Simulation summary

r2SCAN meta-GGA gives the (001) surface of orthorhombic CaRuO4 (Pbcn, orthorhombic) (O-terminated, with O and CaRu beneath) a surface energy γ of 0.59 J/m².
r2SCAN meta-GGA predicts that the (201) surface of monoclinic La2Bi4O9 (C2, monoclinic) (O-terminated, with Bi and O beneath) has a surface energy γ of 0.50 J/m².
r2SCAN meta-GGA predicts that the (100) surface of triclinic Ba3Ga4O9 (P-1, triclinic) (O-terminated, with Ba, Ba, O and O beneath) has a surface energy γ of 0.68 J/m².
r²SCAN+U gives the (110) surface of tetragonal MnSb2O4 (P42/mbc, tetragonal) (O-terminated, with Sb and O beneath) a surface energy γ of 0.31 J/m².
r2SCAN meta-GGA predicts that the (0001) surface of ScFe6Sn6 (P6/mmm) (ending in half a plane of Sn over Sn) has a surface energy γ of 0.98 J/m².
r²SCAN+rVV10 predicts that the (001) surface of monoclinic La4PtTe2S (P2/m, monoclinic) (terminated by half a layer of Te, with La beneath) has a surface energy γ of 1.08 J/m².
r²SCAN+rVV10 predicts that the (10-11) surface of trigonal BaCa2P2 (P-3m1, trigonal) (Ca-terminated, with P beneath) has a surface energy γ of 0.61 J/m².
r2SCAN meta-GGA gives the (001) surface of CrB4 (Immm) (ending in 2 B over Cr) a surface energy γ of 4.37 J/m².